{"compound": "AlAs (aluminum arsenide)", "space_group": "No. 216", "system": "perfect 0° (screw) dislocation, Burgers vector 1/2⟨110⟩, line along ⟨110⟩, core structure: glide set, reconstructed with a double period, dipole array with cores 20 Å apart", "method": "HSE06 on r2SCAN geometries", "remark": "the same calculation in r2SCAN missed its lab check; the lowest core is split in two, so its energy depends on the cell; the structures' cores lie at unlike spacings", "core energy above that of the lowest structure in r2SCAN [eV/Å]": 0.058}